DFT results

Crystal; Symmetry; System; Method; Remark; Result
volume diffusion of oxygen in ruthenium; -; -; RPBE; the same calculation in r2SCAN missed its lab check; activation energy including any defect formation 0.99 eV
C; Fd-3m; B on C's site next to S on C's site, charge 0, spin 1/2, about Cs symmetry, nucleus: C with 3 C at 1.52 to 1.54 Å and 1 B at 1.55 Å, 2.53 Å from the atom with the most spin; r²SCAN on HSE06 geometries; in a test radical the isotropic part was over 25% off the all-electron value; "isotropic ¹³C hyperfine coupling a 22.8 MHz; axial ¹³C hyperfine coupling b (A∥ = a + 2b) 1.52 MHz"